Calculated properties

(110)-oriented tetragonal Rh5Ir3 surface (space group P4/mmm, tetragonal), thickness t = 9.5 Å / optB88-vdW / work function Φ 5.61 eV